Computed values

HSE06-D3(BJ)//r2SCAN+rVV10 run on amorphous Al2O3 with 7.2 OH per nm², reaction [C6H6N]* + Mo(C6H6)2 → [C6H6N]Mo(C6H6)* + C6H6 at a full inhibitor layer of aniline (bound by aniline + OH* → C6H6N* + H2O; 4.5 per nm²), 1.11 nm² cell (remark: not checked against measurements; a structure isn't fully relaxed; one patch of a glass that a learned potential made; the slab has a lower form) finished: ΔE_rxn (separated reactants → adsorbed products) = 1.99 eV, energy of the separated products relative to the separated reactants = 2.26 eV
r2SCAN+rVV10 run on initially bare rutile SnO2(110), after replacing 4.7 O per nm² by 2 Cl each, 1.29 nm² cell (remark: from a provisional projection; sensitive to the slab's thickness) finished: arithmetic mean of the Cl-Sn ICOHP over added Cl atoms bonded to 1 Sn = -5.67 eV, mean ICOBI per Cl–Sn bond, added Cl with 1 Sn neighbors = 0.76